Simulation summary

vdW-DF-cx predicts that TaVSe5 in I4mm has a density of states within about 0.2 eV of the Fermi level of 0.672 states/eV per atom. PBE+D3 gives cubic AlP (strained +0.75% in shear between [110] and [001]) a calculated smallest direct gap of 3.192 eV. Measurements on unstrained AlP (F-43m) find a smallest direct gap of 3.62 eV. DFT (PBEsol) gives AgCuBr2 in #156 (remark: without LO-TO splitting) a top optical phonon of 175 cm⁻¹. DFT (LDA) predicts that rutile VO2 in P42/mnm (-2% uniaxial strain along [100]) has a density of states within about 0.2 eV of the Fermi level of 0.661 states/eV per atom, a spin polarisation near the Fermi level of 45.97 % and a largest spin moment on one atom of 0.852 μB. DFT (PBEsol) gives Ti2InC MAX phase (biaxially strained by +1.5% in the (11-20) plane, cell otherwise fixed) a density of states within about 0.2 eV of the Fermi level of 0.314 states/eV per atom, an energy relative to the unstrained cell of 6.516 meV/atom and a mean in-plane stress, positive in tension of 4.743 GPa. DFT (r2SCAN) predicts that a nanosheet of ScBiSb2Te6 has a calculated band gap of 1.00 eV. DFT (PBEsol) predicts that a nanosheet of InSe has a lowest optical phonon at the zone centre (negative if imaginary) of 36.18 cm⁻¹. DFT (PBEsol) predicts that GaTaC2 in #186 has a lowest optical phonon at the zone centre (negative if imaginary) of 55.05 cm⁻¹.